| formula | case | theory | remark | bond length averaged over the stretching bonds [Å] |
|---|---|---|---|---|
| low-cristobalite SiO₂(101) (single-silanol coverage: 4.9 nm⁻²) | band of the C-O stretch of CO bonded to Ru (the higher in wavenumber of 2 such; one mode per cell) at the reacting site after the step O-Ru(C5H5)(CO)2* + H2O → O-Ru(OH)(CO)2* + CpH (earlier: RuCpEt(CO)2 binds at O-H and loses Et as C2H6), 1.6 nm² surface cell | rev-vdW-DF2 | the product may have lower forms | 1.155 |